Calculated properties

Task: estimate the HSE06 on r2SCAN+rVV10 geometries result for a free-standing Hf$_{0.5}$Zr$_{0.5}$O$_2$ slab (parent phase: non-polar orthorhombic Pbcn, orientation: (110), cation layers: 3) (indexing cell: 5.0 × 5.7 × 5.2 Å, cation order: alternating Hf/Zr planes, adsorbates: none) (remark: not checked against measurements).
Answer: surface energy (mean of both faces) 1.40 J/m², energy relative to the bulk monoclinic (P21/c) phase 656.9 meV per cation, energy of the crystal that it was cut from relative to the bulk monoclinic (P21/c) phase 84.5 meV per cation and magnitude of the difference between its faces' vacuum levels 0.00 eV

Q: What does r2SCAN+rVV10 give for a free-standing (111) film of 5 cation layers cut from polar orthorhombic (Pca21) HfO2 (polar axis c, with 1 × (F⁻ added on the positive face and O replaced by F on the negative face) per 45 Å² cell) (remark: not checked against measurements)?
A: The surface energy (mean of both faces, relative to the crystal and free HF and H2O at 0 K) is 1.12 J/m², the energy relative to the bulk monoclinic (P21/c) phase and free HF and H2O at 0 K is 358.9 meV per cation, the energy of the crystal that it was cut from relative to the bulk monoclinic (P21/c) phase is 44.8 meV per cation, the energy change from the bare film (per pair of charges put on the faces, taking up HF and giving off H2O, negative if favorable) is -3.603 eV, the vacuum level at the polarization's positive face minus that at its negative face is 0.65 eV and the change in ionisation energy from the bare film (from the bulk band edge, mean of both faces) is 0.21 eV.

Task: estimate the LDA on r2SCAN+rVV10 geometries result for a freestanding ZrO$_2$ membrane with (111) faces and 5 cation layers, derived from the polar oIII polymorph (Pca2_1) (polar direction c, N-for-O substitution on the positive side and F-for-O on the negative side, each at 1 per 46 Å²) (remark: not checked against measurements).
Answer: surface energy (mean of both faces, relative to the crystal and free HF and NH3 and H2O at 0 K) 1.54 J/m², energy relative to the bulk monoclinic (P21/c) phase and free HF and NH3 and H2O at 0 K 479.7 meV per cation, energy of the crystal that it was cut from relative to the bulk monoclinic (P21/c) phase 40.1 meV per cation, energy change from the bare film (per pair of charges put on the faces, taking up HF and NH3 and giving off H2O, negative if favorable) 0.031 eV and vacuum level at the polarization's positive face minus that at its negative face -0.32 eV

Task: estimate the r2SCAN+rVV10//rev-vdW-DF2 result for the (1 0 2) face of IrSi (space group Pnma, #62) (outer planes as cut: Si/Ir/Si/Si at depths of 0.0/0.3/0.4/0.7 Å, axes: 5.6 × 3.3 × 6.3 Å) (remark: not checked against measurements).
Answer: surface energy (at mid-range chemical potentials) 2.62 J/m²

Task: estimate the LDA on r2SCAN+rVV10 geometries result for an isolated slab of 6 cation layers cleaved from bulk rutile TiO$_2$ (P42/mnm) along the (101) plane (pristine surface) (remark: not checked against measurements).
Answer: surface energy (mean of both faces) 1.36 J/m² and magnitude of the difference between its faces' vacuum levels 0.01 eV

Task: estimate the one-shot HSE06 on r2SCAN+rVV10 orbitals and geometries result for a freestanding (110)-oriented film of rocksalt MgO (Fm-3m, 10 cation layers thick) (2×2 slab, coverage of 1 H$_2$O per 50 Å² on each face) (remark: the same calculation in r2SCAN+rVV10 missed its lab check).
Answer: surface energy (mean of both faces, relative to the crystal and free H2O at 0 K) 1.61 J/m² and energy change from the bare film (per H2O taken up, negative if favorable) -2.482 eV

Task: estimate the GGA-PBEsol result for the (2 1 -3) surface of WSi2 (C11b structure, unreconstructed, vicinal to (110)) (remark: not checked against measurements).
Answer: surface energy 2.81 J/m²

Task: estimate the r2SCAN on r2SCAN+rVV10 geometries result for a free-standing (10-10) film of 12 cation layers cut from α (corundum, R-3c) Al2O3 (indexed on a 4.8 × 4.8 × 13.0 Å cell, with 6 H2O taken up on each face per 62 Å² cell) (remark: the same calculation in r2SCAN+rVV10 missed its lab check).
Answer: surface energy (mean of both faces, relative to the crystal and free H2O at 0 K) -0.33 J/m² and energy change from the bare film (per H2O taken up, negative if favorable) -1.747 eV

Q: What does one-shot HSE06 on r2SCAN+rVV10 orbitals and geometries give for an isolated ZnO(10$\bar{1}$0) slab of 6 cation planes built from the P6_3mc wurtzite phase (2×1 cell, with 2 × (O replaced by 2 F) on each face per 34 Å² cell) (remark: not checked against measurements)?
A: The surface energy (mean of both faces, relative to the crystal and free HF and H2O at 0 K) is -0.32 J/m², the energy relative to the bulk wurtzite (P63mc) phase and free HF and H2O at 0 K is -56.1 meV per cation, the energy change from the bare film (per O replaced by 2 F, taking up HF and giving off H2O, negative if favorable) is -1.394 eV and the change in ionisation energy from the bare film (from the bulk band edge, mean of both faces) is 1.69 eV.

Q: What does optB88-vdW//rev-vdW-DF2 give for the (1 1 1) face of CoSi$_2$ (space group Fm$\bar{3}$m, #225) (outer planes as cut: Co/Si/Si/Co at depths of 0.0/0.8/2.3/3.1 Å) (remark: not checked against measurements)?
A: The surface energy (at mid-range chemical potentials) is 2.76 J/m².

Task: estimate the r2SCAN+rVV10//rev-vdW-DF2 result for the (10-10) surface of VSi2 (space group P6222) (outer planes as cut: Si/V2/Si/Si2 at depths of 0.0/0.7/1.4/2.0 Å) (remark: not checked against measurements).
Answer: surface energy (at mid-range chemical potentials) 2.95 J/m²

Task: estimate the GGA-PBEsol result for the (3 0 1) face of Cu (space group Fm$\bar{3}$m, #225) (off-cut from (100), not reconstructed) (remark: not checked against measurements).
Answer: surface energy 1.95 J/m²
Experiment gives Cu (fcc, Fm-3m) a mean surface energy of 1.75 J/m².

Q: What does RPBE//rev-vdW-DF2 give for the (0 1 0) face of TiSi$_2$ (space group Fddd, #70) (outer planes as cut: Si/Ti/Si/Si at depths of 0.0/0.7/1.4/2.1 Å, axes: 4.8 × 8.3 × 8.5 Å) (remark: not checked against measurements)?
A: The surface energy is 1.70 J/m².

Task: estimate the RPBE//rev-vdW-DF2 result for the (10$\bar{1}$2) face of Ni$_2$Al$_3$ (space group P$\bar{3}$m1, #164) (outer planes as cut: AlNi/Al/AlNi/AlNi at depths of 0.0/0.7/1.5/2.0 Å, axes: 4.0 × 4.0 × 4.9 Å) (remark: not checked against measurements).
Answer: surface energy 2.02 J/m²

Task: estimate the one-shot HSE06 on r2SCAN+rVV10 orbitals and geometries result for an isolated slab of 6 cation layers cleaved from bulk rutile SnO$_2$ (P42/mnm) along the (101) plane (O → 2 Cl substitution, 1 per 27 Å² on each side) (remark: not checked against measurements).
Answer: surface energy (mean of both faces, relative to the crystal and free HCl and H2O at 0 K) 0.83 J/m², energy relative to the bulk rutile (P42/mnm) phase and free HCl and H2O at 0 K 236.1 meV per cation, energy change from the bare film (per O replaced by 2 Cl, taking up HCl and giving off H2O, negative if favorable) -1.367 eV and change in ionisation energy from the bare film (from the bulk band edge, mean of both faces) 0.67 eV

Task: estimate the rev-vdW-DF2 result for the (1 0 0) face of HfSi (space group Pnma, #62) (outer planes as cut: Hf/Hf/Si/Si at depths of 0.0/1.0/1.9/2.5 Å, axes: 6.9 × 3.8 × 5.2 Å) (remark: not checked against measurements).
Answer: surface energy (at mid-range chemical potentials) 3.26 J/m², surface energy (Si-poor limit) 2.94 J/m² and surface energy (Si-rich limit) 3.58 J/m²